HSE06 run on YPd2Sn in P63/mmc, (10-10) surface, 11.8 Å film finished: electronic DOS in a window of about ±0.2 eV centered on the Fermi energy = 0.372 states/eV per atom
r2SCAN run on rutile vanadium(IV) oxide (101), 4.8 Å film finished: calculated E_gap = 0.0 eV [experiment: bulk VO2 (phase not stated): band gap 0.67 eV (semiconducting state, below transition)]
r2SCAN run on 6H-SiC in P63mc, Sn substituting for C (site 3 of 3), 1 in 24 finished: a-axis lattice constant = 3.111 angstrom, lattice constant c = 15.45 angstrom, relative change in volume per atom = 4.500 %
r2SCAN run on In3Ga2PAs4 in Cm finished: calculated minimum direct band gap = 0.484 eV
r2SCAN+SOC run on RuZn2Si (10-10) in P6_3/mmc, 6.9 Å film (remark: doubtful) finished: electronic DOS in a window of about ±0.2 eV centered on the Fermi energy = 0.440 states/eV per atom
PBEsol+U run on A-type holmium sesquioxide (0001), 11.5 Å film (remark: not the ground state) finished: valence band maximum below the vacuum level = 6.3 eV
AM05 run on Cd3SSe2 in P3m1, Ga_{Cd} (site 3 of 6), 1 in 18 (remark: doubtful: it includes the strain energy of another functional's geometry) finished: substitutional energy = 0.7 eV
MACE-MPA-0 (machine-learned potential) run on ZrNbMo in Imma finished: formation enthalpy = -0.1 eV atom⁻¹
HISS run on aragonite CaCO3 in Pnma finished: calculated minimum direct band gap = 7.272 eV
r2SCAN+D3(BJ) run on zirconium disulphide in P6_3mc, Sb_{Zr}, 1 in 8 (remark: doubtful: the moment doesn't fit the electron count, so bands are partly filled on this k-mesh) finished: total spin magnetic moment of the cell = 0.556 Bohr magnetons, largest on-site spin moment = 0.088 Bohr magnetons
PET-OMat-S (machine-learned potential) run on hexagonal tantalum diboride (11-20), 9.3 Å film finished: surface energy = 2.5 J/m^2
MACE-MPA-0 (machine-learned potential) run on Li2Nb2Se3S (11-20) in P3m1, 5.2 Å film finished: surface energy = 0.9 J/m^2
PBEsol run on MgCdS2 in P3m1, Mn_{Cd} (site 2 of 3), 1 in 9 finished: substitutional energy = 0.4 eV
rev-vdW-DF2 run on 6H-plumbous iodide, atomically thin sheet, 3 layers finished: electron affinity = 4.1 eV
PET-OMat-S (machine-learned potential) run on Pd3Au3Ag3InSn5 in R3 finished: atomic volume = 21 A^3/atom
SevenNet-0 (machine-learned potential) run on orthorhombic perovskite SrNbO3 (100), 11.3 Å film finished: surface energy = 0.9 J/m^2
PBEsol run on NaTlS3 in Cm finished: calculated width of the largest electronic gap close to EF = 1.015 eV, calculated HOMO-LUMO gap = 1.015 eV
OFR2 run on In7GaSe4S4 in P1, neutral In vacancy (site 2 of 7), 32-atom cell, from the pure elements (remark: doubtful: it includes the strain energy of another functional's geometry) finished: E_form = 2.6 eV
LDA run on YAlN2 (010) in Pna2_1, 10.5 Å film finished: electron affinity = 2.2 eV
r2SCAN run on SrCuGe (110) in I4_1md, 4.6 Å film finished: surface energy = 0.9 J/m^2
optB88-vdW run on RhPt2Al4 in C2/m finished: calculated E_gap = 0.0 eV
r2SCAN+D3(BJ) run on InGaSe3 in P2_1/m, atomically thin sheet, 2 layers finished: calculated E_gap = 1.7 eV
PBEsol run on TiAuAl, slab cut parallel to the (11-20) plane, about 9 Å thick, with Cd for the outermost Al finished: ⟨dNN⟩ = 2.656 angstrom, vertical distance between the top and bottom atoms = 7.617 angstrom, dNN between a substituted site and the rest of the film = 2.788 angstrom
HSE06 run on Cd4HgSeTe4 in Cm finished: formation enthalpy = -0.6 eV atom⁻¹